* Cu [Fm-3m], adsorbed atomic H on the (111) surface, unreconstructed, with the B step (close-packed, with a triangular microfacet), on the vicinal (332) surface with terraces 11.7 Å wide, one H per 7.6 Å of step, with H in the terrace's middle, in an hcp hollow, bonded to 3 Cu of the terrace: r²SCAN+rVV10 on rescaled PBEsol geometries (remark: not checked against measurements; sensitive to the k-mesh) energy relative to its best terrace site 0.01 eV